Simulation summary

We ran DFT (r2SCAN) on the (11-20) Al4P3As surface [P3m1] (5.8 Å film) and found that its conduction band minimum below the vacuum level is 4.36 eV. When a neutral N vacancy (site 2 of 2) in MoNCl3 [P-1] (40-atom cell, from the pure elements) is calculated with rVV10, the formation energy is 0.96 eV. We ran PET-MAD-S 1.6 (machine-learned potential) on TaIrAl [P-62m] and found that its formation energy is -0.74 eV atom⁻¹. When BaO [P42/mnm] is calculated with DFT (PBEsol), the elastic stiffness c11 is 38.71 GPa, the elastic stiffness c12 is 43.48 GPa, the elastic stiffness c13 is 53.72 GPa, the elastic stiffness c33 is 86.24 GPa and the elastic stiffness c44 is 12.89 GPa. When MnCo2Pb [Fm-3m] is calculated with PBEsol+DMFT, the highest long-lived on-site d-electron moment in the paramagnetic (PM) phase is 3.667 μ_B and the largest instantaneous d-electron local moment is 3.795 μ_B. When PdNi2InSb [P3m1] is calculated with DFT (r2SCAN), the N(E) within ~0.4 eV of EF is 0.505 states/eV per atom. We ran DFT (r2SCAN) on a Zr-for-Hf substitution in SrHfIr2Al [I-4m2] (1 in 5) and found that its lattice parameter a is 4.278 angstrom, its cell parameter along the c axis is 11.37 angstrom, its average distance from the dopant site to its 4 nearest neighbors is 2.642 angstrom and its ΔV_atom/V_atom is 0.218 %. When LiTiNO [Pmmn] is calculated with hybrid DFT (HSE06), the theoretical maximum gap around the Fermi energy is 2.252 eV and the theoretical energy separation between the highest filled and lowest empty states is 2.252 eV. When the (1 0 0) TaSi2C3 surface [I-4m2] (9.5 Å film) is calculated with MS1, the N(E) within ~0.2 eV of EF is 0.348 states/eV per atom. We ran MACE-MPA-0 (machine-learned potential) on Pd substituting for Ni in SrNi2Ge [P63/mmc] (1 in 16) and found that its substitution energy E_sub is -0.51 eV. We ran DFT (PBEsol) on Rb2IrClBr5 [I4mm] and found that its net magnetic moment μ is 0.11 μB/atom. We ran hybrid DFT (HSE06) on In substituting for Cd (next to 2 S and 2 Se) in Cd3ZnS3Se [Amm2] (1 in 12) and found that its theoretical maximum gap around the Fermi energy is 1.684 eV and its theoretical energy separation between the highest filled and lowest empty states is 0.000 eV. We ran PET-MAD-S 1.6 (machine-learned potential) on zinc-blende BePo and found that its speed of sound (longitudinal, polycrystalline) is 3.539 km s⁻¹, its S-wave velocity of the polycrystalline material is 2.112 km s⁻¹ and its θD^el is 237.9 K. When Mg3Y2Au4 [P-3m1] is calculated with PET-OMAD-S (machine-learned potential), the V/N is 20.3 Å^3/atom. When a Ti-for-Sc substitution in K3ScCl6 [R-3] (1 in 4) is calculated with DFT-LDA (remark: doubtful: it includes the strain energy of another functional's geometry), the substitution energy E_sub is 2.46 eV. When a neutral Ga interstitial in Zr4FeGa [P4/mcc] (24-atom cell) is calculated with r²SCAN+rVV10, the N(E) within ~0.4 eV of EF is 0.994 states/eV per atom.